| compound | case | method | remark | result |
|---|---|---|---|---|
| gas-phase reaction cyclo[CH2CH2CHCHCHCHCHCH] → cyclo[CCHCH2CHCHCHCHCH] + H2 | - | rev-vdW-DF2//PBE0-D3(BJ) | not checked against measurements; a species has a lower, rearranged form | ΔH<sub>rxn</sub> at 298 K 95.9 kJ mol⁻¹ |
| insertion Al(CH<sub>3</sub>)<sub>3</sub>(g) + SiHCl(g) → Al(SiHClCH<sub>3</sub>)(CH<sub>3</sub>)<sub>2</sub>(g) | - | r²SCAN-D4//ωB97X-D3(BJ) | an atom bridges the metal and another atom in the product | heat of reaction ΔH at 298 K -209.3 kJ mol⁻¹ |
| the gas-phase abstraction SiHCl3 + Br → SiCl3 + HBr | - | PW6B95-D3(BJ)//ωB97X-D3(BJ) | - | heat of reaction ΔH at 298 K 14.4 kJ mol⁻¹ |
| the gas-phase ligand exchange RuCl4 + Al(C2H5)3 → Ru(C2H5)Cl3 + Al(C2H5)2Cl | - | PBE0-D3(BJ)//ωB97X-D3(BJ) | not checked against measurements; a ground state's spin is unsure | heat of reaction ΔH at 298 K -159.9 kJ mol⁻¹ |
| the gas-phase oxidative addition Rh(EtCp) + CH3CH2I → Rh(C2H5)(EtCp)I | - | PBE0-D3(BJ)//ωB97X-D3(BJ) | the same calculation in ωB97M-V missed its lab check on transition metals' reaction enthalpies | heat of reaction ΔH at 298 K -270.9 kJ mol⁻¹ |
| WHF<sub>5</sub> + SiH<sub>4</sub> → WH<sub>2</sub>F<sub>4</sub> + SiH<sub>3</sub>F (gas-phase ligand exchange) | - | r²SCAN-D4//ωB97X-D3(BJ) | not checked against measurements | heat of reaction ΔH at 298 K -18.0 kJ mol⁻¹ |
| gas-phase abstraction Sc(Me-amd)3 + OH → Sc(CH3NC(CH3)NCH2)(Me-amd)2 + H2O | Me-amd: N,N'-dimethylacetamidinate | ωB97M-V//ωB97X-D3(BJ) | this method missed its lab check on transition metals' reaction enthalpies | heat of reaction ΔH at 298 K -132.8 kJ mol⁻¹; Δ<sub>r</sub>G(100 °C, 1 bar) -137.0 kJ mol⁻¹; Δ<sub>r</sub>G(200 °C, 1 bar) -138.7 kJ mol⁻¹; Δ<sub>r</sub>G(300 °C, 1 bar) -140.6 kJ mol⁻¹; Δ<sub>r</sub>G(400 °C, 1 bar) -142.6 kJ mol⁻¹ |
| gas-phase reaction CH2CHNCCH2 → CH2CN + CH2CH | - | ωB97M-V//PBE0-D3(BJ) | not checked against measurements | ΔH<sub>rxn</sub> at 298 K 286.6 kJ mol⁻¹ |
| gas-phase ligand exchange AlH(CH3)2 + Si(CH3)3(N(CH3)2) → AlH(N(CH3)2)(CH3) + Si(CH3)4 | - | CCSD(T)//ωB97X-D3(BJ) | not checked against measurements | heat of reaction ΔH at 298 K -45.0 kJ mol⁻¹ |
| the gas-phase protolysis MoOCl3I + HI → MoOCl2I2 + HCl | - | PW6B95-D3(BJ)//ωB97X-D3(BJ) | the same calculation in ωB97M-V missed its lab check on transition metals' reaction enthalpies | heat of reaction ΔH at 298 K -4.9 kJ mol⁻¹ |
| protolytic elimination of HCl from SiCl<sub>2</sub>(NH<sub>2</sub>)<sub>2</sub> + NH<sub>3</sub> to form SiCl(NH<sub>2</sub>)<sub>3</sub> in the gas phase | - | CCSD(T)//ωB97X-D3(BJ) | - | heat of reaction ΔH at 298 K 30.3 kJ mol⁻¹ |
| the gas-phase abstraction Ni(dmap)2 + CH3 → Ni(CH3N(CH3)CHCH(CH3)O)(dmap) + CH4 | dmap: 1-dimethylamino-2-propoxide | ωB97M-V//ωB97X-D3(BJ) (ωB97X-V for some structures) | this method missed its lab check on transition metals' reaction enthalpies; spin-contaminated | heat of reaction ΔH at 298 K -49.6 kJ mol⁻¹; Δ<sub>r</sub>G(100 °C, 1 bar) -60.5 kJ mol⁻¹; Δ<sub>r</sub>G(200 °C, 1 bar) -62.7 kJ mol⁻¹; Δ<sub>r</sub>G(300 °C, 1 bar) -64.7 kJ mol⁻¹; Δ<sub>r</sub>G(400 °C, 1 bar) -66.5 kJ mol⁻¹ |